{"formula": "Ca₃Au₂Zn₂Sb₄", "sg": "P3̄m1, no. 164", "case": "magnesium substitutional on calcium (12-fold site), 1 of 9 replaced", "xc": "PBEsol", "substitution energy [eV]": 2.13}
{"formula": "HfMoAs", "sg": "P31m, no. 157", "case": "tin substitutional on arsenic (9-fold site), 1 of 9 replaced", "xc": "HSE06", "remark": "doubtful: it includes the strain energy of another functional's geometry", "substitution energy [eV]": 2.13}
{"formula": "Mo₃Al₈", "sg": "C2/m, no. 12", "case": "silver substitutional on aluminum (site 4 of 4), 1 of 24 replaced", "xc": "PBEsol", "substitution energy [eV]": 1.86}
{"formula": "Hf₄SiC₂", "sg": "P2₁/m, no. 11", "case": "boron substitutional on carbon, 1 of 8 replaced", "xc": "MS-B86bl", "remark": "doubtful: it includes the strain energy of another functional's geometry", "substitution energy [eV]": 0.98}